According to PET-OMAD-S (machine-learned potential), Hg6ZnSeTe6 [R3m] (+2% [0001] uniaxial strain) has an energy relative to the unstrained cell of 2.346 meV/atom and a uniaxial stress, positive in tension of 1.123 GPa.

At the LDA level, an isolated sheet of calcium chloride (CaCl2) (in-plane uniaxial ε = +3%, ⊥ shortest lattice translation, other dimensions kept constant) shows an energy relative to the unstrained cell of 3.327 meV/atom and a uniaxial stress, positive in tension of 0.770 N/m.